Computed values

platinum bismuth antimonide Pt2Bi3Sb (P21)
functional: r2SCAN+rVV10
density: 12.74 g/cm³
energy above competing phases: 13 meV/atom
cohesive energy: 4.11 eV/atom
states at Fermi level: 0.23 per eV per atom

Pt-Al compound Pt2Al (Pnma)
functional: r2SCAN
density: 15.84 g/cm³
energy above competing phases: -13 meV/atom
cohesive energy: 5.88 eV/atom
states at Fermi level: 0.36 per eV per atom

CaTlBi2 (P4/mmm)
functional: r2SCAN
density: 9.04 g/cm³
energy above competing phases: 38 meV/atom
cohesive energy: 2.62 eV/atom
states at Fermi level: 0.36 per eV per atom

Ta-Al compound Ta3Al (Pm-3n)
functional: r2SCAN
density: 13.64 g/cm³
energy above competing phases: 75 meV/atom
cohesive energy: 6.98 eV/atom
states at Fermi level: 1.34 per eV per atom

samarium copper manganese oxide Sm2CuMnO6 (P21/c)
functional: HSE06
density: 7.58 g/cm³
energy above competing phases: -18 meV/atom

ordered Hg0.75Cd0.25S (I-42m)
functional: r2SCAN+rVV10
density: 6.87 g/cm³
energy above competing phases: 35 meV/atom
cohesive energy: 2.33 eV/atom

Ca23NiGe4O32 (Cmmm)
functional: HSE06
density: 3.61 g/cm³
energy above competing phases: 82 meV/atom

InMo7(P2O7)8 (P-1)
functional: r2SCAN+U
density: 3.46 g/cm³
energy above competing phases: 6 meV/atom